Simulation summary

formula, symmetry, system, theory, substitutional energy [eV]
BiScO₃, "R3c, #161", "substitutional Pb on the Sc site (Pb(Sc)), 1 out of 6", r2SCAN meta-GGA, 7.98